Q: What does rev-vdW-DF2 give for SiH3 on acac-precovered Mo(110) (2.3 acac/nm²) (1.75 nm² cell, acac: acetylacetonate) (remark: the layer has a lower arrangement that the search missed)?
A: The adsorbate net charge from Bader charge analysis is -0.59 e, the adsorbate-induced work function change is -0.03 eV and the highest unscaled harmonic adsorbate frequency ω_max is 2054 cm-1.

Task: estimate the rev-vdW-DF2 result for Rh(CH2CHCH) adsorbed on the Rh (100) facet.
Answer: adsorbate net charge from Bader charge analysis -0.12 e, adsorption-induced work function change at a coverage of one adsorbate per 1.16 nm² -0.59 eV and highest unscaled harmonic adsorbate frequency ω_max 3083 cm-1